rhombohedral ordered In0.6Ga0.4P (space group #160) / DFT-PBEsol / a-axis length: 4.030 Å / cell parameter along the c axis: 49.59 Å / crystallographic density Dx: 4.563 g/cm³ / mean NN distance: 2.438 Å